Computed values

When a two-dimensional (2D) nanosheet of gallium selenide (GaSe2) (#2) (4L) is calculated with TPSS, the theoretical minimum direct band gap is 0.598 eV.

We ran mBEEF on TiSn2S2Se4 (C2/m) and found that its theoretical minimum direct band gap is 0.677 eV.

We ran HISS on a (100)-oriented orthorhombic perovskite ScAlO3 surface (5.2 Å thick film) and found that its theoretical minimum direct band gap is 5.370 eV.

When magnesium lead tin selenide (MgPbSnSe3) (#156) is calculated with GW (G0W0 from r2SCAN), the theoretical minimum direct band gap is 0.593 eV.

When a (100)-oriented Mg3SSe2 surface (#71) (3.8 Å thick film) is calculated with HSE06, the theoretical minimum direct band gap is 3.024 eV.

When a (010) slab of barium copper phosphide (BaCu2P4) (#70) (7.5 Å thick film) is calculated with PBEsol (remark: doubtful: the gap is so narrow that the bands may be crossed or inverted), the theoretical minimum direct band gap is 0.039 eV.

We ran HSE06 on a (0001) slab of bismuth arsenide (BiAs3) (#166) (3.7 Å thick film) and found that its theoretical minimum direct band gap is 1.416 eV.

When Ag2TeI6 (P-31m) is calculated with HISS+SOC, the theoretical minimum direct band gap is 1.838 eV.

We ran r2SCAN on a (110) slab of sodium lithium cobalt hydride (Na2LiCoH6) (#225) (7.4 Å thick film) and found that its theoretical minimum direct band gap is 2.204 eV.

When calcium bismuth oxide (CaBi2O4) (#12) is calculated with WC, the theoretical minimum direct band gap is 2.136 eV.

When the (100) surface of MgSn2Sb2 (Cmc21) (4.7 Å film) is calculated with PBEsol, the theoretical minimum direct band gap is 0.251 eV.

When a (010) slab of calcium lanthanum silver telluride (CaLaAgTe3) (#11) (8.7 Å thick film) is calculated with HSE06, the theoretical minimum direct band gap is 1.788 eV.

When a (001) slab of celestite (SrSO4) (6.9 Å thick film) is calculated with r2SCAN, the theoretical minimum direct band gap is 6.084 eV.

When SnGeO3 (#148) is calculated with MS-B86bl, the theoretical minimum direct band gap is 3.162 eV.

We ran HSE12 on a (0001) slab of potassium calcium bromide (KCaBr3) (#148) (14.3 Å thick film) and found that its theoretical minimum direct band gap is 6.007 eV.

We ran HSE12s on the (100) surface of KHI2 (I4/mcm) (11.8 Å film) and found that its theoretical minimum direct band gap is 4.789 eV.